| crystal | symmetry | theory | remark | mixing energy relative to Ag6Cu and Au6Cu in the Immm structure [meV per atom] |
|---|---|---|---|---|
| orthorhombic AgAu5Cu | Imm2 | HSE06 | doubtful: the cell and its end members may not have kept one structure | -20.34 |